First-principles data

With r²SCAN on r²SCAN+rVV10 geometries, we obtain for a C atom (bonded to 3 H and N; one of 6 alike) of intact adsorbed HfCp(NMe2)3 on bare Al(111) (coverage 0.91 per nm²) (remark: the hole is probably overscreened in this small cell; a charge-transfer final state, so the main line may lie higher) a Q<sub>Bader</sub> of C (final state, incl. core-hole charge) of -0.83 e and a Bader electron gain ΔN of the adsorbate in response to core ionization (overestimates the transferred charge) of 0.78.
With r²SCAN ΔSCF, we obtain for an yttrium substitutional on lanthanum next to a zirconium substitutional on lanthanum (Y<sub>La</sub>–Zr<sub>La</sub>) in hexagonal La<sub>2</sub>O<sub>3</sub> (charge +1, on the O site with 4 La at 2.37 to 2.45 Å, atom: Zr with 6 O at 2.11 to 2.21 Å, part of the defect) (remark: such values missed their lab check, which had only other elements) a Zr 3d binding energy minus that of zirconium substituting for lanthanum in charge state +1 of -0.06 eV, an initial-state component of the Zr 3d XPS chemical shift, referenced to zirconium substituting for lanthanum in the +1 charge state of -0.14 eV and a final-state contribution to the Zr 3d core-level shift relative to Zr on the La site in charge state +1 of 0.08 eV.
Calculations on a carbon substitutional on aluminum next to a lanthanum substitutional on aluminum (C<sub>Al</sub>–La<sub>Al</sub>) in alpha-Al<sub>2</sub>O<sub>3</sub> [R-3c] (charge +2, spin 1/2, about C1 symmetry, nucleus: Al with 5 O at 1.79 to 1.97 Å, 2.69 Å from the atom with the most spin) with PBEsol on HSE06 geometries (remark: the isotropic part lacks core polarization) yield an a<sub>iso</sub>(²⁷Al) of -9.67 MHz and an axial part b of the aluminum-27 hyperfine interaction (A∥ = A<sub>iso</sub> + 2b) of 0.62 MHz.
With PBEsol on r²SCAN+rVV10 geometries, we obtain for an unsupported (101) nanosheet comprising 8 cationic layers of orthorhombic Pca21-Hf<sub>0.5</sub>Zr<sub>0.5</sub>O<sub>2</sub> (polarization along the c axis, alternating Hf/Zr layers, coverage of 3 HF per 37 Å² on each surface) (remark: not checked against measurements; includes the effect of the field from its faces' net charge; it may have no barrier to the lower form; only metastable) a surface excess energy per unit area relative to the parent crystal and gaseous HF at 0 K, averaged over both sides of -0.638 J/m2 and an energy with respect to the bulk monoclinic (P21/c) phase and isolated HF at 0 K of -128.0 meV per cation.
With r²SCAN on r²SCAN+rVV10 geometries, we obtain for a Si atom (in C3H9Si; bonded to 3 C, and to Rh of the surface) of the adsorbed product of the step SiMe3(NMe2) → SiMe3* + NMe2* on clean Rh(111) surface (surface concentration Γ = 1.01 nm⁻²) (remark: the product may have lower forms) a ground-state QTAIM charge of Si of 2.44 e, a Q<sub>Bader</sub> of Si (final state, incl. core-hole charge) of 1.39 e and a Bader electron gain ΔN of the adsorbate in response to core ionization (overestimates the transferred charge) of 1.08.
Calculations on a Ga atom (bonded to 5 O at 1.85 to 2.07 Å) in amorphous phase of In-Ga-Zn-O with 3:2:1 cation stoichiometry (non-defective cell, melt-quench realization 5) with r2SCAN meta-GGA (remark: such values missed their lab check; a learned potential made the glass) yield a ⁷¹Ga quadrupolar coupling constant C_Q of 20.1 MHz and an EFG asymmetry parameter η of 0.69.
Calculations on an O atom (neighbours Ga at 1.84 Å (which has 4 O), Ga at 1.88 Å (4 O), In at 2.09 Å (6 O)) in amorphous InGaZnO<sub>4</sub> quenched at 3 K/ps (pristine, quenched model 7, 1 eV broadening, energies calibrated against the measured ZnO peak) with LAK with a full core hole on r²SCAN geometries (remark: not checked against measurements; a learned potential made the glass) yield an oxygen K-edge photoabsorption cross section at peak 1 of 3 of 1.26 Mb, a cross section at the 2nd of 3 maxima in the O K-edge NEXAFS of 0.60 Mb and a maximum cross-section of the 3rd of 3 peaks in the O K-edge absorption spectrum of 0.39 Mb.
With r2SCAN meta-GGA, we obtain for a Zn atom (neighbours O at 1.87, 1.92 and 2.00 Å; nearest metal Ga at 2.64 Å; 4.89 Å from the defect) at an O vacancy holding one H (charge 0; as H on metal; the missing O was bonded to 2 Ga and 2 Zn; nearest metals Ga at 1.8 Å, Zn at 1.8 Å, Zn at 2.5 Å, Ga at 2.6 Å and Zn at 3.3 Å) in amorphous phase of In-Ga-Zn-O with 1:1:4 cation stoichiometry (remark: a learned potential made the glass; it may ionize in a larger cell; this form is never the stable one in HSE06) a l = 0 component of the spin population in the atom's PAW augmentation sphere of 0.023 electrons, a p-projected spin density integrated over the atomic PAW sphere of 0.037 electrons and a l = 2 spin population in the atom's PAW augmentation sphere of 0.022 electrons.
With binary-encounter-Bethe (BEB) theory on G0W0 levels//ωB97X-D3(BJ), we obtain for gaseous SnH3Et (name: ethyltrihydridotin) (remark: not checked against measurements) an electron energy at the ionization cross section maximum of 64 eV.
Calculations on NiSi<sub>2</sub> [Fm-3m] (fluorite lattice, pulled along [100], free to deform laterally and in shear) with r2SCAN meta-GGA yield a minimum eigenvalue of the acoustic tensor at 35% tensile strain of 13.0 GPa and a minimum eigenvalue of the acoustic tensor at 37.5% tensile strain of 1.0 GPa.
With r²SCAN+rVV10, we obtain for the polar Pca2₁ phase of Hf<sub>0.5</sub>Zr<sub>0.5</sub>O<sub>2</sub> with 6.25 cat.% Sn (film constrained in plane to the (001) net of the polar phase, biaxially strained by 0%, own lowest-energy orientation, alloy modeled by one Hf<sub>15</sub>Zr<sub>15</sub>Sn<sub>2</sub>O<sub>64</sub> SQS) an ECN of O of 3.4 and a mean bond length around O of 2.136 angstrom.
With GGA-PBEsol, we obtain for molybdenum atoms randomly occupying titanium lattice sites in TiN [Fm-3m] (6% of Ti sites, equivalent to 2.9 per 100 total lattice sites) a root-mean-square displacement of atoms from their ideal lattice positions of 0.03 angstrom and a largest eigenvalue of the strain tensor relative to the volume-matched perfect crystal, in any cell, accurate to within 2 points of 0.1 %.
With DD-PBE0 on HSE06 geometries, we obtain for an iron substitutional on yttrium (Fe<sub>Y</sub>) in bixbyite Y<sub>2</sub>O<sub>3</sub> (defect charge +2, S = 3/2, Y position (6 × O, d<sub>avg</sub> = 2.28 Å), ~S<sub>6</sub> point symmetry) a spin population summed over all Fe atoms of 3.34 electrons, a spin population summed over all O atoms of -0.37 electrons and a spin population summed over all Y atoms of 0.03 electrons.
With harmonic transition-state theory on r²SCAN+rVV10//rev-vdW-DF2, we obtain for the reaction Ru(EtCp)(dmpd)* → Ru(cyclo[C(CH2CH3)CCHCHCH])(dmpd)* + H* on Ru(10-15) (dmpd: 2,4-dimethylpentadienyl) (remark: the same calculation in rev-vdW-DF2 missed its lab check on barriers; an adsorbate's ring lies on the surface, and has nearly left its metal; the barrier may be far too high, as the path may not begin at the reactant's lowest pose; no saddle, as the path falls straight to the products) a log10(k<sub>rev</sub>/s⁻¹) at 300 °C, per site at unit coverages of -5.7.
With LAK ΔSCF on r²SCAN geometries, we obtain for an In atom (neighbours O at 2.08, 2.17, 2.18, 2.24 and 2.26 Å; H at 1.96 Å; nearest metal In at 3.16 Å; 1.96 Å from the defect) at an O vacancy holding two H (charge +2; as one H on metal and a hydroxyl; the missing O was bonded to 4 In; nearest metals In at 2.1 Å, In at 2.3 Å, In at 2.3 Å, In at 2.6 Å and Ga at 3.5 Å) in amorphous phase of In-Ga-Zn-O with 3:1:2 cation stoichiometry (remark: not checked against measurements; a learned potential made the glass; without the cell's charged background, about 0.2 eV higher per unit of positive charge) a XPS chemical shift ΔE<sub>b</sub> of the In 3d level relative to its mean in the defect-free film of -0.10 eV.
With r2SCAN meta-GGA, we obtain for cleavage along the (0001) plane of GeTe [R3m] (polar rhombohedral structure, cut between atomic planes 2.24 Å apart, with Ge outermost on one side and Te on the other) a broken-bond density of 19.7 per nm² and a constrained (uniaxial-strain) modulus M normal to the plane of 30 GPa.